Computed values

Formula & Symmetry & Case & Method & Remark & Result \\
\hline
K2MgC2O6 & R-3m & neutral C monovacancy, 44-atom host supercell & DFT (LDA) & - & calculated largest energy gap near the Fermi level 2.483 eV; calculated energy of the lowest unoccupied state relative to the highest occupied state 0.000 eV \\
LaPd2Au & Pmma & (001)-oriented surface, 6.8 Å slab & vdW-DF & doubtful: it includes the strain energy of another functional's geometry & surface energy σ 1.07 J/m^2 \\
Fe3Ni20B6 & Fm-3m & neutral O interstitial defect, 29-atom host supercell & DFT-PBEsol & - & largest host-atom relaxation distance 0.064 Å \\
InCu3Au4Sn4 & C2/m & (100)-oriented surface, 19.9 Å slab & rev-vdW-DF2 & doubtful: it includes the strain energy of another functional's geometry & surface energy σ 0.56 J/m^2 \\
Ba3CaMg2 & P4/mmm & - & HISS+SOC & - & calculated electronic band gap 0.00 eV \\
Ca2CdI6 & C2/m & neutral I vacancy (next to 2 Ca and 1 Cd), 27-atom cell, from the pure elements & DFT (LDA) & doubtful: it includes the strain energy of another functional's geometry & E_f 3.26 eV \\
VBiO3 & Pnma & - & HSE12 & - & total magnetic moment per atom 0.40 Bohr magnetons per atom \\
FeCo2Al4 & I4/mmm & neutral Xe interstitial defect, 28-atom host supercell & DFT-PBEsol & - & DOS within ~0.4 eV of EF 0.546 states/eV per atom; total magnetization of the cell 0.000 Bohr magnetons; largest single-site spin moment (m_max) 0.000 Bohr magnetons \\
ZrMnZn4 & F-43m & neutral Mn-on-Zn antisite, 24-atom host supercell & DFT-r2SCAN & - & DOS within ~0.4 eV of EF 0.506 states/eV per atom; spin polarisation of the electronic states near the Fermi level -59.25 %; total magnetization of the cell 9.285 Bohr magnetons; largest single-site spin moment (m_max) 3.582 Bohr magnetons \\
LaFe2PN & Cmcm & Se atom occupying a P lattice site, 1 out of 6 & DFT-HSE06 & doubtful: it relaxed to a cell whose proportions differ from the given one's by over 8% & DOS within ~0.4 eV of EF 0.179 states/eV per atom; spin polarisation of the electronic states near the Fermi level -81.58 %; total magnetization of the cell 40.91 Bohr magnetons; largest single-site spin moment (m_max) 3.243 Bohr magnetons \\
HfNb2VN4 & P3m1 & neutral N vacancy (next to 3 Hf, 1 N and 3 V), 32-atom cell & MS-PBEl & - & DOS within ~0.4 eV of EF 0.369 states/eV per atom \\
MnFe2PtNi2 & P4mm & (110)-oriented surface, 3.7 Å slab & DFT-PBEsol & not the ground state & surface energy σ 2.36 J/m^2 \\